We ran r2SCAN on Nb segregated to the coincidence interface between Ru(0001) and Si-terminated 3C-SiC(111) (solute coverage 1 atom per 0.76 nm², 4:3 coincidence cell, 30° rotation, SiC strained 1.4% and 1.4%) (remark: not checked against measurements; an idealized interface, with no sites tried inside the SiC) and found that its energy change on moving the solute from a substitutional site in bulk Ru to the most stable segregation site is -1.00 eV.